Relaxed structures from a DFT study of the reaction O-H* + Sn(tBu)(NMe2)3 → O-Sn(tBu)(NMe2)2* + HNMe2 (first ligand exchange) on hydroxylated bixbyite In2O3(111), with 3.4 bridging OH per nm²

They can include metastable forms and reference structures, such as a clean host or a free molecule. Learned potentials proposed many of the starting structures, and made any amorphous part.

A slab (C8H32In48N2O78Sn), relaxed in r2SCAN+rVV10 with the first 49 atoms held:
169
Lattice="14.3236 0 0 -7.1618 12.4046 0 0 0 30" pbc="T T F"
H 4.276 0.312 6.001
H 11.913 3.546 6
H 5.291 8.563 6
H 0.086 6.326 6.257
H -1.729 9.163 6.256
H 1.632 9.319 6.257
O 4.125 0.157 6.938
O 12.12 3.493 6.937
O 5.232 8.755 6.94
O -0.043 6.332 7.211
O 1.694 9.202 7.21
O -1.659 9.272 7.21
O 3.449 5.996 7.622
O -3.697 6.417 7.621
O 0.241 12.394 7.621
O 8.838 3.029 7.812
O 5.363 3.233 7.812
O 7.277 6.14 7.812
O 10.528 0.131 7.859
O 2.008 3.218 7.858
O 8.942 9.053 7.859
In -1.904 5.331 8.169
In 3.492 8.091 8.17
In -1.595 11.385 8.169
In 3.666 1.933 8.328
In 7.031 1.986 8.265
In 10.812 2.209 8.328
In 9.084 5.096 8.264
In 5.364 5.319 8.264
In 7 8.26 8.328
In -0.003 8.269 8.389
In 1.7 5.216 8.525
In -3.497 8.32 8.525
In 1.79 11.269 8.525
In 0.347 2.245 8.673
In -5.394 10.978 8.673
In 5.04 11.583 8.672
O 1.87 0.644 8.817
O 12.826 1.298 8.816
O 6.782 10.46 8.818
O -0.257 4.351 9.133
O 3.517 10.007 9.134
O -3.268 10.448 9.133
O 5.279 0.783 9.196
O 11.002 4.181 9.196
O 5.197 7.437 9.195
O -1.653 7.294 9.305
O 1.667 7.327 9.305
O -0.021 10.185 9.306
O 7.313 2.256 10.322
O 5.456 4.944 10.325
O 8.721 5.218 10.327
O 10.557 1.847 10.522
O 3.477 2.34 10.524
O 7.45 8.219 10.524
O 1.938 4.886 10.691
O -3.907 8.281 10.689
O 1.96 11.638 10.69
O 0.295 2.022 10.849
O -5.56 11.143 10.848
O 5.248 11.644 10.852
In 2.054 0.872 11.176
In 5.411 1.286 11.201
In 12.541 1.342 11.161
In 10.507 4.053 11.205
In 5.565 7.076 11.205
In 6.882 10.191 11.164
In 0.005 4.14 11.312
In -3.584 10.335 11.308
In 3.555 10.31 11.333
In 8.76 1.202 11.434
In 7.164 4.14 11.366
In 3.819 4.217 11.448
In 1.791 6.937 11.464
In 8.903 6.991 11.46
In -2.056 7.395 11.451
In 0.281 10.477 11.467
O -0.286 6.255 11.779
O 1.88 9.01 11.828
O -1.608 9.533 11.758
O -1.927 3.387 11.947
O 5.201 9.043 11.942
O -3.265 12.385 11.956
O 6.873 0.058 12.113
O 10.851 5.932 12.131
O 3.766 6.408 12.114
O 5.605 3.04 12.371
O 8.89 3.345 12.374
O 6.991 6.037 12.38
O 12.668 0.94 13.302
O 1.649 0.975 13.327
O 7.198 10.483 13.31
O 9.143 0.873 13.431
O 0.273 3.945 13.5
O 3.333 4.056 13.452
O 9.031 7.482 13.462
O -3.878 10.2 13.492
O 3.562 10.635 13.504
O -1.864 7.631 13.801
O 0.353 10.247 13.777
In -0.352 6.031 13.945
O 1.497 6.956 13.859
In -1.766 9.703 13.924
In -1.683 3.053 14.107
In 2.081 9.076 14.099
In 5.377 9.421 14.102
In -3.675 12.343 14.118
In 7.156 12.39 14.237
In 7.329 0.029 14.278
In 3.527 6.033 14.299
In 10.657 6.346 14.322
In 10.852 0.173 14.399
In 8.978 2.95 14.442
In 5.242 3.156 14.439
In 1.9 2.925 14.464
In 7.288 6.286 14.451
In 8.759 9.291 14.465
O 3.865 8.091 14.711
O -2.002 5.057 14.781
O -1.785 11.616 14.798
O 7.06 2.122 14.892
O 8.966 5.047 14.902
O 5.485 5.214 14.904
O 10.907 2.262 15.035
O 3.686 1.835 15.057
O 6.934 8.297 15.055
O 0.025 1.93 15.411
O -5.492 11.404 15.413
O 5.431 11.418 15.361
O -4.098 8.123 15.719
O 1.92 12.107 15.711
O 2.234 4.736 15.75
H -0.226 8.047 15.991
H -0.48 9.77 16.34
H 5.154 11.218 16.283
H -0.126 1.939 16.362
H -5.441 11.512 16.368
N 1.531 9.107 16.52
H 2.636 4.558 16.606
H -4.337 7.911 16.626
C 0.08 8.879 16.638
H 1.907 7.041 16.71
H 3.302 8.072 17.014
C 2.229 7.982 17.171
H 6.936 0.878 17.252
Sn 1.966 11.032 17.318
H -1.167 11.795 17.319
H 11.131 0.841 17.367
H -0.214 8.612 17.659
N 3.988 11.173 17.829
C 6.557 0.105 17.926
H 12.653 0.226 18.022
C 11.559 0.15 18.1
H 1.995 7.925 18.244
H 5.844 0.589 18.607
H 4.211 9.251 18.67
C 0.503 11.865 18.754
H 8.851 1.293 18.886
C 4.511 10.282 18.859
H 5.608 10.31 18.85
H 11.286 0.494 19.107
H -0.658 10.069 19.193
C 8.415 0.534 19.539
C -0.057 10.818 19.708
H 4.188 10.56 19.875
H 9.208 0.114 20.163
H 7.708 1.044 20.205
H 0.724 10.306 20.276
H -0.714 11.316 20.434

A slab (C8H32In48N2O78Sn), relaxed in r2SCAN+rVV10 with the first 49 atoms held:
169
Lattice="14.3236 0 0 -7.1618 12.4046 0 0 0 30" pbc="T T F"
H 4.276 0.312 6.001
H 11.913 3.546 6
H 5.291 8.563 6
H 0.086 6.326 6.257
H -1.729 9.163 6.256
H 1.632 9.319 6.257
O 4.125 0.157 6.938
O 12.12 3.493 6.937
O 5.232 8.755 6.94
O -0.043 6.332 7.211
O 1.694 9.202 7.21
O -1.659 9.272 7.21
O 3.449 5.996 7.622
O -3.697 6.417 7.621
O 0.241 12.394 7.621
O 8.838 3.029 7.812
O 5.363 3.233 7.812
O 7.277 6.14 7.812
O 10.528 0.131 7.859
O 2.008 3.218 7.858
O 8.942 9.053 7.859
In -1.904 5.331 8.169
In 3.492 8.091 8.17
In -1.595 11.385 8.169
In 3.666 1.933 8.328
In 7.031 1.986 8.265
In 10.812 2.209 8.328
In 9.084 5.096 8.264
In 5.364 5.319 8.264
In 7 8.26 8.328
In -0.003 8.269 8.389
In 1.7 5.216 8.525
In -3.497 8.32 8.525
In 1.79 11.269 8.525
In 0.347 2.245 8.673
In -5.394 10.978 8.673
In 5.04 11.583 8.672
O 1.87 0.644 8.817
O 12.826 1.298 8.816
O 6.782 10.46 8.818
O -0.257 4.351 9.133
O 3.517 10.007 9.134
O -3.268 10.448 9.133
O 5.279 0.783 9.196
O 11.002 4.181 9.196
O 5.197 7.437 9.195
O -1.653 7.294 9.305
O 1.667 7.327 9.305
O -0.021 10.185 9.306
O 7.314 2.255 10.323
O 5.454 4.944 10.327
O 8.72 5.216 10.327
O 10.554 1.847 10.523
O 3.48 2.341 10.527
O 7.45 8.22 10.524
O 1.941 4.887 10.692
O -3.91 8.281 10.688
O 1.961 11.638 10.691
O 0.296 2.023 10.847
O -5.561 11.144 10.848
O 5.248 11.642 10.851
In 2.055 0.873 11.178
In 5.412 1.286 11.202
In 12.541 1.344 11.159
In 10.505 4.052 11.205
In 5.567 7.073 11.204
In 6.882 10.191 11.165
In 0.006 4.141 11.311
In -3.586 10.336 11.307
In 3.555 10.308 11.332
In 8.76 1.2 11.442
In 7.164 4.138 11.366
In -2.059 7.395 11.449
In 3.82 4.217 11.454
In 1.792 6.936 11.465
In 8.902 6.991 11.46
In 0.28 10.477 11.464
O -0.288 6.256 11.775
O 1.882 9.008 11.826
O -1.613 9.534 11.751
O -1.927 3.392 11.941
O 5.202 9.038 11.943
O -3.264 12.386 11.957
O 6.875 0.06 12.114
O 10.845 5.933 12.131
O 3.77 6.413 12.125
O 5.609 3.039 12.377
O 8.889 3.34 12.375
O 6.993 6.035 12.38
O 12.669 0.949 13.292
O 1.652 0.977 13.327
O 7.192 10.486 13.313
O 9.142 0.867 13.444
O 0.273 3.948 13.496
O 3.336 4.058 13.456
O 9.025 7.488 13.462
O -3.879 10.204 13.493
O 3.57 10.624 13.499
O 1.499 6.951 13.848
O -1.868 7.633 13.795
O 0.345 10.243 13.752
In -0.355 6.032 13.94
In -1.771 9.706 13.918
In -1.686 3.056 14.102
In 2.067 9.073 14.099
In 5.369 9.425 14.098
In -3.672 12.345 14.12
In 7.154 12.399 14.236
In 7.339 0.015 14.281
In 3.524 6.036 14.307
In 10.654 6.35 14.32
In 10.858 0.171 14.406
In 8.978 2.953 14.444
In 5.248 3.153 14.446
In 1.9 2.926 14.464
In 7.286 6.29 14.45
In 8.753 9.297 14.465
O -2.004 5.061 14.779
O 3.85 8.102 14.76
O -1.778 11.618 14.804
O 7.067 2.111 14.908
O 8.963 5.051 14.901
O 5.484 5.216 14.909
O 10.905 2.266 15.026
O 3.688 1.836 15.058
O 6.923 8.301 15.055
O 0.029 1.939 15.407
O -5.492 11.405 15.412
O 5.436 11.461 15.362
O 2.23 4.733 15.748
O -4.103 8.127 15.717
O 1.963 11.972 15.685
H -0.469 8.196 15.964
H -0.509 9.952 16.271
H 5.123 11.31 16.289
H -0.124 1.943 16.358
H -5.439 11.512 16.367
N 1.4 9.037 16.497
H 2.616 4.563 16.613
H 1.454 6.936 16.642
H -4.334 7.916 16.627
C -0.07 9.005 16.592
H 4.573 8.874 16.942
H 2.978 7.727 17.008
C 1.903 7.807 17.133
Sn 2.068 10.896 17.298
H -0.942 11.973 17.412
H 8.028 1.361 17.466
H -0.409 8.802 17.616
N 4.115 10.784 17.726
C 4.786 9.485 17.821
H 5.872 9.645 17.84
H 1.645 7.764 18.2
C 8.283 1.068 18.487
C -0.673 11.756 18.45
H 11.234 0.236 18.73
H 9.331 1.32 18.663
H 4.52 8.922 18.727
H -0.984 10.738 18.684
H 5.637 11.824 18.726
C 0.804 12 18.749
C 4.553 11.664 18.805
H 5.898 0.029 19.081
H 7.681 1.679 19.172
H 4.362 11.255 19.808
C 1.13 11.61 20.185
H 0.93 10.554 20.382
H 2.169 11.817 20.446
H 0.499 12.194 20.868

A slab (C8H32In48N2O78Sn), relaxed in r2SCAN+rVV10 with the first 49 atoms held:
169
Lattice="14.3236 0 0 -7.1618 12.4046 0 0 0 30" pbc="T T F"
H 4.276 0.312 6.001
H 11.913 3.546 6
H 5.291 8.563 6
H 0.086 6.326 6.257
H -1.729 9.163 6.256
H 1.632 9.319 6.257
O 4.125 0.157 6.938
O 12.12 3.493 6.937
O 5.232 8.755 6.94
O -0.043 6.332 7.211
O 1.694 9.202 7.21
O -1.659 9.272 7.21
O 3.449 5.996 7.622
O -3.696 6.416 7.621
O 0.241 12.394 7.621
O 8.838 3.029 7.812
O 5.363 3.233 7.812
O 7.277 6.14 7.812
O 10.528 0.13 7.859
O 2.008 3.218 7.858
O 8.942 9.052 7.859
In -1.904 5.331 8.169
In 3.492 8.091 8.17
In -1.595 11.385 8.169
In 3.666 1.933 8.328
In 7.031 1.986 8.265
In 10.812 2.209 8.328
In 9.084 5.096 8.264
In 5.364 5.319 8.264
In 7 8.26 8.328
In -0.003 8.269 8.389
In 1.7 5.216 8.525
In -3.497 8.32 8.525
In 1.79 11.269 8.525
In 0.347 2.245 8.673
In -5.394 10.978 8.673
In 5.04 11.583 8.672
O 1.87 0.644 8.817
O 12.826 1.298 8.816
O 6.782 10.46 8.818
O -0.257 4.351 9.133
O 3.517 10.007 9.134
O -3.268 10.448 9.133
O 5.279 0.783 9.196
O 11.002 4.181 9.196
O 5.198 7.437 9.195
O -1.653 7.294 9.305
O 1.667 7.327 9.305
O -0.021 10.185 9.306
O 5.459 4.947 10.324
O 8.722 5.169 10.34
O 7.339 2.207 10.351
O 3.476 2.349 10.511
O 7.45 8.204 10.52
O 10.532 1.828 10.58
O 1.949 4.892 10.68
O -3.906 8.262 10.68
O 1.952 11.662 10.726
O 0.305 2.03 10.834
O -5.56 11.141 10.832
O 5.261 11.645 10.839
In 2.06 0.872 11.148
In 12.554 1.349 11.142
In 5.414 1.287 11.197
In 10.483 4.008 11.222
In 5.568 7.072 11.207
In 6.889 10.177 11.166
In 0.015 4.152 11.293
In -3.589 10.326 11.295
In 3.578 10.341 11.317
In 7.163 4.102 11.375
In 3.82 4.224 11.447
In 1.789 6.936 11.447
In 8.903 6.966 11.449
In -2.063 7.378 11.444
In 0.262 10.501 11.464
In 8.756 1.182 11.612
O -0.282 6.262 11.768
O 1.878 9.037 11.77
O -1.599 9.532 11.756
O -1.906 3.401 11.897
O -3.263 12.384 11.931
O 5.192 9.039 11.96
O 10.842 5.901 12.123
O 3.762 6.433 12.126
O 6.857 0.058 12.171
O 5.564 3.052 12.35
O 6.995 6.011 12.367
O 8.871 3.265 12.452
O 12.736 0.935 13.259
O 1.653 0.994 13.287
O 7.231 10.461 13.274
O 9.032 7.477 13.44
O -3.906 10.175 13.433
O 0.293 3.974 13.471
O 3.308 4.091 13.454
O 3.595 10.684 13.489
O 9.047 0.743 13.72
O 1.494 6.998 13.802
O -1.875 7.617 13.767
In 2.108 9.1 13.929
In -1.813 9.668 13.92
O 0.351 10.222 13.861
In -1.627 3.105 14.04
In -0.337 6.06 13.95
In 5.376 9.431 14.142
In -3.729 12.343 14.081
In -7.121 12.375 14.204
In 3.495 6.08 14.323
In 10.655 6.343 14.306
In 7.141 0.04 14.366
In 10.984 0.231 14.38
In 5.166 3.207 14.414
In 7.276 6.295 14.432
In 8.748 9.285 14.431
In 1.889 2.937 14.468
In 8.929 2.967 14.584
O 10.956 2.356 14.803
O -1.974 5.091 14.796
O 3.775 8.164 14.78
O -1.908 11.56 14.771
O 6.926 2.153 14.853
O 8.953 5.1 14.917
O 5.449 5.263 14.897
O 3.653 1.838 15.049
O 6.925 8.284 15.035
O 5.699 11.294 15.346
O 0.056 1.941 15.387
O -5.434 11.405 15.373
O 2.175 4.8 15.698
O -4.076 8.156 15.674
H 5.194 11.472 16.16
H -0.086 1.946 16.34
H -5.412 11.528 16.328
H -0.169 10.055 16.411
O 3.453 12.202 16.404
H 2.37 4.765 16.638
H -4.248 8 16.607
H 1.58 10.342 16.596
N 0.37 12.074 16.712
C 0.587 10.634 16.949
N 9.02 2.75 16.962
H 10.178 4.499 17.034
H 6.011 1.088 17.095
H 6.925 2.918 17.12
H 11.115 3.008 17.068
H -1.684 11.821 17.103
H 7.811 4.438 17.221
C 6.29 0.081 17.402
Sn 9.251 0.698 17.421
C 10.21 3.485 17.441
C 7.817 3.387 17.526
H 0.51 10.38 18.012
H 6.402 0.041 18.495
H 10.229 3.549 18.537
H 7.799 3.349 18.623
H 11.819 0.038 18.986
H 2.813 10.651 19.26
H 11.488 1.72 19.425
C 9.744 0.401 19.552
C 11.243 0.681 19.656
H 1.247 11.121 19.943
C 2.313 11.353 19.931
H 9.166 2.387 20.257
H 7.883 1.178 20.396
C 8.962 1.336 20.467
H 11.576 0.482 20.684
H 2.697 11.171 20.944
H 9.253 1.149 21.51

A slab (C8H32In48N2O78Sn), relaxed in r2SCAN+rVV10 with the first 49 atoms held:
169
Lattice="14.3236 0 0 -7.1618 12.4046 0 0 0 30" pbc="T T F"
H 4.276 0.312 6.001
H 11.913 3.546 6
H 5.291 8.563 6
H 0.086 6.326 6.257
H -1.729 9.163 6.256
H 1.632 9.319 6.257
O 4.125 0.157 6.938
O 12.12 3.493 6.937
O 5.232 8.755 6.94
O -0.043 6.332 7.211
O 1.694 9.202 7.21
O -1.659 9.272 7.21
O 3.449 5.996 7.622
O -3.696 6.416 7.621
O 0.241 12.394 7.621
O 8.838 3.029 7.812
O 5.363 3.233 7.812
O 7.277 6.14 7.812
O 10.528 0.13 7.859
O 2.008 3.218 7.858
O 8.942 9.052 7.859
In -1.904 5.331 8.169
In 3.492 8.091 8.17
In -1.595 11.385 8.169
In 3.666 1.933 8.328
In 7.031 1.986 8.265
In 10.812 2.209 8.328
In 9.084 5.096 8.264
In 5.364 5.319 8.264
In 7 8.26 8.328
In -0.003 8.269 8.389
In 1.7 5.216 8.525
In -3.497 8.32 8.525
In 1.79 11.269 8.525
In 0.347 2.245 8.673
In -5.394 10.978 8.673
In 5.04 11.583 8.672
O 1.87 0.644 8.817
O 12.826 1.298 8.816
O 6.782 10.46 8.818
O -0.257 4.351 9.133
O 3.517 10.007 9.134
O -3.268 10.448 9.133
O 5.279 0.783 9.196
O 11.002 4.181 9.196
O 5.198 7.437 9.195
O -1.653 7.294 9.305
O 1.667 7.327 9.305
O -0.021 10.185 9.306
O 7.33 2.237 10.334
O 5.455 4.939 10.328
O 8.725 5.193 10.339
O 10.547 1.84 10.537
O 3.473 2.348 10.528
O 7.449 8.207 10.522
O 1.941 4.892 10.687
O -3.908 8.277 10.69
O 1.961 11.641 10.705
O 0.305 2.036 10.837
O -5.552 11.145 10.832
O 5.249 11.644 10.851
In 12.552 1.359 11.131
In 2.046 0.869 11.182
In 5.386 1.311 11.183
In 10.502 4.042 11.206
In 5.567 7.089 11.216
In 6.889 10.183 11.173
In 0.005 4.15 11.305
In -3.586 10.338 11.305
In 3.562 10.301 11.339
In 7.164 4.122 11.366
In -2.062 7.39 11.45
In 8.779 1.181 11.509
In 3.815 4.23 11.454
In 1.787 6.938 11.461
In 8.901 6.982 11.462
In 0.283 10.467 11.452
O -0.286 6.266 11.772
O 1.856 9.009 11.825
O -1.601 9.535 11.756
O -1.925 3.417 11.925
O 5.203 9.052 11.978
O -3.267 12.392 11.965
O 6.857 0.067 12.061
O 10.842 5.923 12.13
O 3.763 6.419 12.118
O 5.61 3.034 12.388
O 8.896 3.267 12.391
O 6.99 6.017 12.379
O 12.697 1.015 13.233
O 1.619 0.965 13.328
O 7.295 10.438 13.263
O 0.28 3.967 13.481
O 3.326 4.072 13.457
O 9.03 7.456 13.468
O -3.867 10.178 13.474
O 3.485 10.634 13.487
O 9.101 0.752 13.604
O -1.861 7.625 13.792
O 0.337 10.305 13.807
In -0.352 6.03 13.938
O 1.49 6.972 13.858
In -1.785 9.695 13.919
In -1.673 3.058 14.094
In 2.069 9.083 14.082
In -3.738 12.334 14.122
In 7.146 0.082 14.161
In 5.391 9.498 14.179
In 7.127 12.347 14.24
In 3.527 6.063 14.308
In 10.654 6.332 14.322
In 11.021 0.136 14.368
In 5.203 3.179 14.448
In 1.881 2.929 14.463
In 8.979 2.927 14.463
In 7.281 6.29 14.452
In 8.761 9.278 14.454
O 3.855 8.122 14.737
O -2.003 5.053 14.78
O -1.842 11.617 14.807
O 7.031 2.114 14.908
O 8.955 5.022 14.895
O 5.475 5.225 14.916
O 10.907 2.238 15.036
O 3.668 1.838 15.051
O 6.942 8.287 15.067
O 5.5 11.429 15.218
O 0.016 1.97 15.39
O -5.439 11.387 15.404
O 2.223 4.754 15.739
O -4.073 8.11 15.709
H -0.407 8.194 15.927
H -0.142 1.964 16.339
H -0.544 9.931 16.295
O 2.586 12.144 16.278
H -5.41 11.494 16.361
H 1.671 7.026 16.542
N 1.415 9.123 16.486
H 2.583 4.596 16.617
H -4.322 7.903 16.615
C -0.053 8.999 16.585
H 9.899 0.612 16.67
H 3.097 7.951 17.015
C 2.013 7.909 17.092
H 5.064 10.59 17.106
H 7.285 0.891 17.175
H -1.006 11.939 17.234
H -0.376 8.736 17.6
Sn 2.035 10.778 17.659
C 6.76 0.207 17.848
H 5.004 8.931 17.753
C 4.939 9.998 18.016
H 1.71 7.788 18.142
H 6.06 0.821 18.43
H 5.788 10.222 18.676
N 3.705 10.346 18.71
C 0.528 11.884 18.815
H 9.067 1.174 18.994
H -0.887 10.263 19.19
C 8.497 0.491 19.631
C -0.272 10.974 19.742
H 3.548 8.511 19.801
C 3.543 9.603 19.946
H 7.803 1.106 20.217
H 9.194 0.014 20.323
H -0.951 11.594 20.341
H 0.359 10.418 20.439
H 2.613 9.874 20.453
H 4.37 9.841 20.627
